crystal	symmetry	system	functional	remark	principal ⁹¹Zr hyperfine value (smallest in size) [MHz]	principal ⁹¹Zr hyperfine value (middle in size) [MHz]	principal ⁹¹Zr hyperfine value (largest in size) [MHz]
HfZrO$_{4}$ (HZO)	Pc	oxygen divacancy, polar orthorhombic phase, Hf and Zr in alternate (001) planes, charge -1, spin 1/2, on the O site with 2 Hf and 2 Zr at a mean 2.19 Å and the O site with 2 Hf and 2 Zr at a mean 2.19 Å, about C1 symmetry, nucleus: Zr with 6 O at 2.09 to 2.33 Å, 3.44 Å from the atom with the most spin	HSE06	hardly checked against measurements for such a metal; this charge is never the stable one; much of the isotropic part may be the PAW potential's error; the isotropic part is numerically unsure by about 3 MHz; the orbital term is left out, and may be large; the isotropic part lacks core polarization	10.0	12.1	16.4